Simulation summary

## rock salt scandium nitride
r2SCANh results
calculated smallest valence-to-conduction band separation at the same k-point: 1.94 eV
volumetric mass density: 4.32 g/cc
measured: smallest direct gap = 2.1 eV (rock-salt), density = 4.298 g/cm³ (X-ray)